Calculated properties

1. c-elemental silicon, Ca in an interstitial position (Ca_i), charge +1, spin 1/2, about C3v symmetry, nucleus: Si with 4 Si at 2.35 to 2.36 Å, 5.98 Å from the atom with the most spin, mean of 3 alike: HSE06 (remark: probably depends on the cell's size) net spin within the atom's Voronoi cell 0.006 electrons, integrated s spin density inside the atomic PAW sphere 0.003 electrons, p-projected spin magnetization within the atom's PAW sphere 0.001 electrons
2. monoclinic hafnium(IV) oxide in P21/c, vacancy–Y complex (VO–YHf), charge 0, spin 1/2, on the O site with 3 Hf at a mean 2.08 Å, about C1 symmetry, nucleus: Hf with 7 O at 2.04 to 2.25 Å, 3.38 Å from the atom with the most spin: HSE06 net spin within the atom's Voronoi cell 0.005 electrons, d-orbital spin population in the atom's PAW sphere 0.004 electrons